First-principles data

ωB97M-V/SMD//B3LYP-D4 predicts that the aqueous cleavage of the Si-Si bond of Si(OSiH3)(SiH3)(OH)-SiH3 (a cluster model of silicon with oxygen) by F⁻ (explicit solvation by 3 further H2O, 1 mol dm⁻³ etchant, by an associative mechanism) (remark: this method missed its lab check; no saddle was found, so a constrained structure stands in for it) has an E_el(TS1, Si-F formation) − E_el(separated reactants) of -57.6 kJ/mol.
ωB97M-V/SMD//B3LYP-D4 predicts that HF-induced Si-Br cleavage in Si(SiH3)3-Br (halogen-etched Si cluster model, aqueous) (explicit solvation by 6 further H2O, 1 mol dm⁻³ etchant, by an associative mechanism) (remark: this method missed its lab check; no saddle was found, so a constrained structure stands in for it) has an E_el(TS1, Si-F formation) − E_el(separated reactants) of -27.4 kJ/mol.
ωB97M-V/SMD//B3LYP-D4 predicts that the aqueous cleavage of the Si-N bond of SiF3-NHSiH3 (a cluster model of silicon nitride) by H3PO4 (4 further explicit waters, etchant at 1 mol/L, associative path) (remark: this method missed its lab check) has an E_el(TS1, Si-O formation) − E_el(separated reactants) of -33.5 kJ/mol, an electronic energy ΔE of the first intermediate (an adduct) with the separated reactants as zero of -61.7 kJ/mol, an E_el(TS2, H transfer) − E_el(separated reactants) of -41.3 kJ/mol, a ΔE_el(separated reactants → adduct IM2) of -74.5 kJ/mol, a ΔE_el(TS3, Si–O formation) vs. separated reactants of -67.9 kJ/mol and an electronic energy of INT3 (adduct) relative to the separated reactants of -115.0 kJ/mol.
ωB97M-V/SMD//B3LYP-D4 predicts that the reaction in which H3PO4 cleaves the Ge–N bond of GeF3-NHGe(OH)3, a model fragment of an oxidised germanium nitride surface, in an aqueous medium (explicit solvation by 3 further H2O, 1 mol dm⁻³ etchant, by an associative mechanism) (remark: this method missed its lab check; no saddle was found, so a constrained structure stands in for it) has an electronic energy of TS1 (Ge–O bond formation and H transfer) relative to the separated reactants of -50.0 kJ/mol.
ωB97M-V/SMD//B3LYP-D4 gives the aqueous cleavage of the Ge-Ge bond of GeH2(GeH3)-GeH3 (a cluster model of germanium) by F⁻ (6 further explicit waters, etchant at 1 mol/L, direct path with no adduct) (remark: this method missed its lab check; no saddle was found, so a constrained structure stands in for it) an electronic energy of the first transition state relative to the separated reactants (Ge-F forms and Ge-Ge breaks) of 83.3 kJ/mol and an E_el(TS2, Ge–O forming) − E_el(separated reactants) of 93.7 kJ/mol.
ωB97M-V/SMD//B3LYP-D4 predicts that the acid-hydrolytic breaking of the Si-H bond of Si(SiH3)F2-H by H3O⁺ in water, a cluster representing silicon (explicit solvation by 3 further H2O, 1 mol dm⁻³ etchant, by an associative mechanism) (remark: this method missed its lab check; no saddle was found, so a constrained structure stands in for it; probably too high, as the hydronium must stay beside the bond) has an E_el(TS1, Si-O formation) − E_el(separated reactants) of -3.0 kJ/mol.
ωB97M-V/SMD//B3LYP-D4 predicts that the aqueous cleavage of the Ge-Si bond of GeH2F-SiH3 (a cluster model of SiGe) by HF2⁻ (3 further explicit waters, etchant at 1 mol/L, associative path) (remark: this method missed its lab check; no saddle was found, so a constrained structure stands in for it) has an electronic energy of TS1 (Ge–F bond formation and H transfer) relative to the separated reactants of -19.2 kJ/mol and a ΔE(TS2, Ge–Si cleavage) relative to separated reactants of 105.0 kJ/mol.
ωB97M-V/SMD//B3LYP-D4 gives the Si-Si bond-breaking attack of NH2O⁻(aq) on the SiH(SiH3)F-SiH3 cluster model of silicon (explicit solvation by 3 further H2O, 1 mol dm⁻³ etchant, by an associative mechanism) (remark: this method missed its lab check; no saddle was found, so a constrained structure stands in for it) an E_el(TS1, Si-O formation) − E_el(separated reactants) of -22.1 kJ/mol and an E_elec of the Si–Si cleavage transition state TS2 relative to the sum of the isolated reactant energies of -49.6 kJ/mol.